formula	symmetry	system	functional	remark	result
Al5NiAgRh	P3m1, trigonal	-	optB88-vdW	-	D(E) averaged from about 0.2 eV below to about 0.2 eV above EF 0.238 states/eV per atom
RhTi3	Cmcm, orthorhombic	-	LDA	-	D(E) averaged from about 0.2 eV below to about 0.2 eV above EF 1.020 states/eV per atom
PtPd2Tl	P4/mmm	-	LAK	-	D(E) averaged from about 0.2 eV below to about 0.2 eV above EF 0.782 states/eV per atom; mean magnitude of the group velocity on the Fermi surface 3.618 10⁵ m/s
Li6Cu2In	Immm	-	SOGGA11	-	D(E) averaged from about 0.2 eV below to about 0.2 eV above EF 0.406 states/eV per atom
LuNi2 Laves phase	Fd-3m	on the lattice of PuNi2	PBEsol+SOC	-	D(E) averaged from about 0.2 eV below to about 0.2 eV above EF 0.627 states/eV per atom; maximum local spin moment 0.000 μB
In3BN2As2	Cm, monoclinic	-	MS2	-	D(E) averaged from about 0.2 eV below to about 0.2 eV above EF 0.076 states/eV per atom
CuAu	Pm-3m, cubic	under biaxial strain of +2.4% in the (001) plane	r2SCAN	-	D(E) averaged from about 0.2 eV below to about 0.2 eV above EF 0.293 states/eV per atom; mean magnitude of the group velocity on the Fermi surface 10.93 10⁵ m/s; average of the two in-plane principal stresses (tension taken as positive) 0.138 GPa
LaNiSnGe2	I4mm	-	r2SCAN	-	D(E) averaged from about 0.2 eV below to about 0.2 eV above EF 0.250 states/eV per atom
TiCr5Ga2	P-4m2	+3% uniaxial strain along [100]	PBEsol	-	D(E) averaged from about 0.2 eV below to about 0.2 eV above EF 0.778 states/eV per atom; elastic strain energy 9.707 meV/atom; longitudinal stress in uniaxial tension (+) or compression (−) 8.568 GPa
Zr3Se2Te4	P-3m1	-2.25% biaxial strain in the (0001) plane, other dimensions held	r2SCAN+rVV10	-	D(E) averaged from about 0.2 eV below to about 0.2 eV above EF 0.261 states/eV per atom; elastic strain energy 9.597 meV/atom; average of the two in-plane principal stresses (tension taken as positive) -2.337 GPa
CoTi2S4	C2/m	at 6 GPa	GFN1-xTB (tight binding)	doubtful: it relaxed to a cell whose proportions differ from the given one's by over 8%	D(E) averaged from about 0.2 eV below to about 0.2 eV above EF 1.572 states/eV per atom
PdSi	Pm-3m	-	LDA	-	D(E) averaged from about 0.2 eV below to about 0.2 eV above EF 0.353 states/eV per atom; mean magnitude of the group velocity on the Fermi surface 9.012 10⁵ m/s
Rh3MnHf4	P4/mmm, tetragonal	+2.4% strain applied along the [110] axis	r2SCAN+rVV10+SOC	-	D(E) averaged from about 0.2 eV below to about 0.2 eV above EF 0.541 states/eV per atom; elastic strain energy 5.443 meV/atom; longitudinal stress in uniaxial tension (+) or compression (−) 4.404 GPa
PdTiGe	P-62m, hexagonal	-1% strain applied along the [1-100] axis	PBEsol	-	D(E) averaged from about 0.2 eV below to about 0.2 eV above EF 0.553 states/eV per atom; elastic strain energy 0.875 meV/atom; longitudinal stress in uniaxial tension (+) or compression (−) -1.701 GPa
GaTa2C	R-3m, rhombohedral	-	r2SCAN	-	D(E) averaged from about 0.2 eV below to about 0.2 eV above EF 0.441 states/eV per atom; mean magnitude of the group velocity on the Fermi surface 5.370 10⁵ m/s
Ni2C	P42/mnm, tetragonal	-	r2SCAN	-	D(E) averaged from about 0.2 eV below to about 0.2 eV above EF 0.350 states/eV per atom